First-principles data

Formula & Space group & System & Functional & a-axis lattice thermal conductivity of a single 100 nm grain [W/mK] & Lattice thermal conductivity κ$_L$ of an individual 100 nm crystallite along the b axis [W/mK] & κ$_L$ along c in a single 100 nm grain [W/mK] \\
\hline
rhombohedral CuAl$_2$Cr$_3$Se$_8$ & R3m, No. 160 & for T = 300 K & r2SCAN meta-GGA & 4.0 & 4.0 & 3.9 \\